Crystal; System; Method; Remark; Result
amorphous In-Ga-Zn-O (In:Ga:Zn = 4:1:1); "In atom (with a share of the trapped electrons; neighbours O at 2.15, 2.16, 2.21, 2.21 and 2.32 Å; nearest metal In at 2.96 Å; 2.12 Å from the defect) at an O vacancy (charge 0; the missing O was bonded to 4 In; nearest metals In at 1.8 Å, In at 2.1 Å, In at 2.2 Å, In at 2.8 Å and In at 3.5 Å)"; r2SCAN ΔSCF; "not checked against measurements; a learned potential made the glass; includes a lasting rearrangement of the glass"; ΔEB(In 3d) with respect to the pristine-film In average -0.24 eV
amorphous In-Zn oxide (In:Zn = 1:3); "In atom (with a share of the trapped electrons; neighbours O at 2.03, 2.15 and 2.17 Å; nearest metal Zn at 2.50 Å; 1.77 Å from the defect) at an O vacancy with one H 3.4 Å away (charge -1; as H on metal; the missing O was bonded to 4 Zn; the metals nearest to the vacant site are In at 1.8 Å, Zn at 1.9 Å, Zn at 1.9 Å, Zn at 2.7 Å and Zn at 3.1 Å)"; r2SCAN ΔSCF; "not checked against measurements; a learned potential made the glass; it may ionize in a larger cell; metals trap two of the electrons, and in HSE06 such forms are almost never as stable as charge +1; without the cell's charged background, about 0.2 eV higher per unit of positive charge"; ΔEB(In 3d) with respect to the pristine-film In average -0.33 eV
In2O3 (amorphous); "In atom (neighbours O at 2.00, 2.05, 2.07 and 2.19 Å; nearest metal In at 3.13 Å; 2.56 Å from the defect) at an O vacancy (charge +2; the missing O was bonded to 4 In; nearest metals In at 2.2 Å, In at 2.6 Å, In at 2.7 Å, In at 2.8 Å and In at 3.6 Å)"; r2SCAN ΔSCF; "not checked against measurements; a learned potential made the glass; includes a lasting rearrangement of the glass; without the cell's charged background, about 0.2 eV higher per unit of positive charge"; ΔEB(In 3d) with respect to the pristine-film In average 0.34 eV
amorphous In-Ga mixed oxide with a molar In-to-Ga ratio of 3:1; "In atom (with a share of the trapped electrons; neighbours O at 2.14, 2.22, 2.24, 2.24 and 2.26 Å; nearest metal Ga at 3.15 Å; 1.98 Å from the defect) at an O vacancy (charge 0; the missing O was bonded to 3 In and 1 Ga; nearest metals Ga at 1.6 Å, In at 2.0 Å, In at 2.3 Å, In at 2.7 Å and Ga at 3.4 Å)"; HSE06 ΔSCF on r2SCAN geometries; "not checked against measurements; a learned potential made the glass; it may ionize in a larger cell"; ΔEB(In 3d) with respect to the pristine-film In average -0.34 eV
zinc-blende indium phosphide; S_{P}-V_{In}, charge -2, atom: In with 1 S at 2.55 Å and 3 P at 2.56 Å, 2.5 Å from the defect; PBEsol ΔSCF on r2SCAN geometries; "such values missed their lab check, which had only other elements; one k-point can split like atoms by about 0.3 eV"; In 3d core-level shift relative to the perfect crystal -0.20 eV
amorphous In-Zn mixed oxide with a molar In-to-Zn ratio of 2:1; "In atom (with a share of the trapped electrons; neighbours O at 2.20, 2.22, 2.23 and 2.40 Å; nearest metal In at 2.94 Å; 3.37 Å from the defect) at interstitial H (charge -1; as a hydroxyl; nearest metals In at 2.4 Å, In at 2.7 Å, In at 2.7 Å, In at 3.3 Å and In at 3.4 Å)"; LAK ΔSCF on r2SCAN geometries; "not checked against measurements; a learned potential made the glass; it may ionize in a larger cell; metals trap two of the electrons, and in HSE06 such forms are almost never as stable as charge +1; without the cell's charged background, about 0.2 eV higher per unit of positive charge"; ΔEB(In 3d) with respect to the pristine-film In average -0.37 eV
amorphous In-Ga-Zn-O (In:Ga:Zn = 2:1:3); "In atom (with a share of the trapped electrons; neighbours O at 2.25, 2.27, 2.31, 2.36 and 2.41 Å; nearest metal Zn at 3.03 Å; 1.91 Å from the defect) at an O vacancy (charge 0; the missing O was bonded to 3 In; nearest metals In at 1.9 Å, In at 2.0 Å, In at 2.6 Å, Ga at 2.7 Å and Ga at 3.2 Å)"; LAK ΔSCF on r2SCAN geometries; "not checked against measurements; a learned potential made the glass"; ΔEB(In 3d) with respect to the pristine-film In average -0.35 eV
amorphous In-Ga oxide (In:Ga = 2:1); "In atom (with a share of the trapped electrons; neighbours O at 2.15, 2.26 and 2.31 Å; nearest metal Ga at 2.86 Å; 1.5 Å from the defect) at an O vacancy (charge 0; the missing O was bonded to 1 In and 2 Ga; nearest metals In at 1.5 Å, Ga at 1.9 Å, In at 3.2 Å, Ga at 3.2 Å and Ga at 3.4 Å)"; LAK ΔSCF on r2SCAN geometries; "not checked against measurements; a learned potential made the glass; includes a lasting rearrangement of the glass"; ΔEB(In 3d) with respect to the pristine-film In average -0.13 eV
amorphous In-Ga-Zn oxide (In:Ga:Zn = 5:1:6); "In atom (with a share of the trapped electrons; neighbours O at 2.17, 2.19, 2.20, 2.27 and 2.38 Å; nearest metal Zn at 2.71 Å; 2.01 Å from the defect) at an O vacancy holding one H (charge -1; as H on metal; the missing O was bonded to 1 In, 1 Ga and 2 Zn; nearest metals Ga at 1.5 Å, Zn at 1.9 Å, In at 2.0 Å, Zn at 2.7 Å and Zn at 2.8 Å)"; LAK ΔSCF on r2SCAN geometries; "not checked against measurements; a learned potential made the glass; it may ionize in a larger cell; metals trap two of the electrons, and in HSE06 such forms are almost never as stable as charge +1; without the cell's charged background, about 0.2 eV higher per unit of positive charge"; ΔEB(In 3d) with respect to the pristine-film In average -0.15 eV
amorphous In-Ga-Zn-O (In:Ga:Zn = 1:4:1); "In atom (neighbours O at 2.02, 2.06, 2.07 and 2.08 Å; nearest metal Ga at 3.32 Å), non-defective cell, melt-quench realization 6"; LAK ΔSCF on r2SCAN geometries; "not checked against measurements; a learned potential made the glass"; ΔEB(In 3d) with respect to the pristine-film In average 0.21 eV
amorphous In-Ga-Zn-O (In:Ga:Zn = 2:3:1); "In atom (neighbours O at 2.01, 2.05, 2.05 and 2.14 Å; nearest metal Ga at 3.25 Å; 2.36 Å from the defect) at an O vacancy (charge +2; the missing O was bonded to 3 In; nearest metals In at 2.2 Å, In at 2.4 Å, In at 2.7 Å, Ga at 2.8 Å and Zn at 3.3 Å)"; HSE06 ΔSCF on r2SCAN geometries; "not checked against measurements; a learned potential made the glass; without the cell's charged background, about 0.2 eV higher per unit of positive charge"; ΔEB(In 3d) with respect to the pristine-film In average 0.34 eV
amorphous In-Zn mixed oxide with a molar In-to-Zn ratio of 5:1; "In atom (neighbours O at 2.01, 2.04, 2.18, 2.28 and 2.31 Å; nearest metal Zn at 3.06 Å; 2.42 Å from the defect) at an O vacancy (charge +2; the missing O was bonded to 3 In and 1 Zn; nearest metals Zn at 2.1 Å, In at 2.4 Å, In at 2.5 Å, In at 2.6 Å and In at 3.1 Å)"; LAK ΔSCF on r2SCAN geometries; "not checked against measurements; a learned potential made the glass; without the cell's charged background, about 0.2 eV higher per unit of positive charge"; ΔEB(In 3d) with respect to the pristine-film In average 0.22 eV
amorphous In-Ga-Zn-O (In:Ga:Zn = 10:1:1); "In atom (neighbours O at 2.06, 2.09, 2.13, 2.16 and 2.23 Å; nearest metal In at 3.20 Å; 2.72 Å from the defect) at interstitial H (charge +1; as a hydroxyl; nearest metals In at 2.7 Å, In at 2.7 Å, In at 2.7 Å, In at 3.2 Å and In at 3.2 Å)"; r2SCAN ΔSCF; "not checked against measurements; a learned potential made the glass; the structure isn't a minimum in HSE06; without the cell's charged background, about 0.2 eV higher per unit of positive charge"; ΔEB(In 3d) with respect to the pristine-film In average 0.36 eV
amorphous In-Ga mixed oxide with a molar In-to-Ga ratio of 1:1; "In atom (with a share of the trapped electrons; neighbours O at 2.11, 2.13 and 2.18 Å; nearest metal Ga at 2.75 Å; 1.49 Å from the defect) at an O vacancy (charge 0; the missing O was bonded to 1 In and 2 Ga; nearest metals In at 1.5 Å, Ga at 1.8 Å, Ga at 2.5 Å, Ga at 3.0 Å and Ga at 3.6 Å)"; HSE06 ΔSCF on r2SCAN geometries; "not checked against measurements; a learned potential made the glass"; ΔEB(In 3d) with respect to the pristine-film In average -0.15 eV
a-HfO2 on a-InGa3Zn2O8; "In atom (bonded to 3 O at 2.08 to 2.15 Å and 1 N at 2.17 Å; bonded to the added N; 6.0 Å into the amorphous InGa3Zn2O8 from the other interface) at N on O's site with added H (charge 0; 4.9 Å into the amorphous InGa3Zn2O8 from the interface) in a stack"; PBEsol ΔSCF on HSE06 geometries; "atoms' shifts narrowly missed their lab check; one small model of the interface; includes a wider rearrangement of the stack"; "XPS binding-energy shift of In 3d from the same atom's defect-free value -0.15 eV; initial-state part of the defect-induced In 3d BE shift (same atom, with vs. without the defect) -0.04 eV; ΔEB^final(In 3d), screening term only, vs. the same atom without the defect -0.11 eV"
amorphous In-Zn mixed oxide with a molar In-to-Zn ratio of 1:2; metal with a share of the trapped electrons at an O vacancy (charge 0); LAK ΔSCF on r2SCAN geometries; "not checked against measurements; a learned potential made the glass; some sites may ionize in a larger cell; some sites aren't minima in HSE06; some sites include a lasting rearrangement of the glass"; "average In 3d binding energy shift of the 5 In atoms coordinated by 5 O, with respect to the In average in the defect-free film -0.42 eV; average Zn 2p chemical shift at 23 zinc sites from the mean zinc binding energy in the defect-free film 0.03 eV; lowest Zn 2p binding energy shift among 23 Zn sites with respect to the Zn average in the defect-free film -0.28 eV; Zn 2p binding energy minus its mean over Zn atoms in the defect-free film, highest of 23 sites where the atom in question is Zn 0.63 eV; 1-sigma scatter of the Zn 2p core-electron binding energy shift (ΔCEBE) across 23 sites where the atom concerned is zinc 0.23 eV; average Zn 2p binding energy shift of the 3 Zn atoms coordinated by 2 O, with respect to the Zn average in the defect-free film 0.20 eV"
amorphous In-Ga mixed oxide with a molar In-to-Ga ratio of 1:5; "In atom (with a share of the trapped electrons; neighbours O at 2.14, 2.20 and 2.22 Å; nearest metal Ga at 2.70 Å; 2.21 Å from the defect) at an O vacancy holding one H (charge -1; as H on metal; the missing O was bonded to 1 In and 2 Ga; nearest metals Ga at 1.6 Å, Ga at 2.0 Å, In at 2.2 Å, Ga at 3.3 Å and Ga at 3.3 Å)"; HSE06 ΔSCF on r2SCAN geometries; "not checked against measurements; a learned potential made the glass; metals trap two of the electrons, and in HSE06 such forms are almost never as stable as charge +1; without the cell's charged background, about 0.2 eV higher per unit of positive charge"; ΔEB(In 3d) with respect to the pristine-film In average -0.43 eV
InGaZnO4 quenched into the amorphous state at 270 K ps⁻¹; "In atom (with a share of the trapped electrons; neighbours O at 2.08, 2.10 and 2.23 Å; nearest metal Zn at 2.66 Å; 1.57 Å from the defect) at an O vacancy with one H 3.5 Å away (charge -1; as H on metal; the missing O was bonded to 1 In and 3 Zn; the metals nearest to the vacant site are In at 1.6 Å, In at 1.8 Å, Zn at 2.0 Å, Zn at 3.6 Å and In at 3.9 Å)"; r2SCAN ΔSCF; "not checked against measurements; a learned potential made the glass; metals trap two of the electrons, and in HSE06 such forms are almost never as stable as charge +1; includes a lasting rearrangement of the glass; without the cell's charged background, about 0.2 eV higher per unit of positive charge"; ΔEB(In 3d) with respect to the pristine-film In average 0.43 eV
amorphous In-Ga mixed oxide with a molar In-to-Ga ratio of 1:2; "In atom (neighbours O at 2.07, 2.08, 2.09, 2.10 and 2.59 Å; nearest metal Ga at 3.14 Å; 2.73 Å from the defect) at interstitial H (charge +1; as a hydroxyl; nearest metals Ga at 2.3 Å, Ga at 2.7 Å, In at 2.7 Å, Ga at 2.8 Å and Ga at 2.9 Å)"; r2SCAN ΔSCF; "not checked against measurements; a learned potential made the glass; includes a lasting rearrangement of the glass; without the cell's charged background, about 0.2 eV higher per unit of positive charge"; ΔEB(In 3d) with respect to the pristine-film In average 0.26 eV
a-Al2O3 on a-In3GaZn2O8; "In atom (bonded to 4 O at 1.99 to 2.23 Å; 2.6 Å from the defect's centre; 7.2 Å into the amorphous In3GaZn2O8 from the other interface) at an O vacancy (charge +2; 5.2 Å into the amorphous In3GaZn2O8 from the interface) in a stack"; PBEsol ΔSCF on HSE06 geometries; "atoms' shifts narrowly missed their lab check; one small model of the interface; includes a wider rearrangement of the stack"; "In 3d XPS peak shift toward higher binding energy from the average position inside the amorphous In3GaZn2O8 before the defect is introduced 0.78 eV; In 3d binding energy shift due to initial-state effects, relative to the line averaged over the interior of the amorphous In3GaZn2O8 before the defect is introduced 0.86 eV; final-state contribution to the In 3d core-level shift relative to the mean line inside defect-free amorphous In3GaZn2O8 -0.08 eV"
amorphous In-Ga-Zn-O (In:Ga:Zn = 3:2:1); "In atom (neighbours O at 2.11, 2.16, 2.17, 2.23, 2.39 and 2.41 Å; nearest metal Ga at 3.06 Å; 3.08 Å from the defect) at interstitial H (charge +1; as a hydroxyl; nearest metals Ga at 2.5 Å, In at 2.6 Å, In at 2.8 Å, In at 3.1 Å and In at 3.3 Å)"; HSE06 ΔSCF on r2SCAN geometries; "not checked against measurements; a learned potential made the glass; without the cell's charged background, about 0.2 eV higher per unit of positive charge"; ΔEB(In 3d) with respect to the pristine-film In average 0.66 eV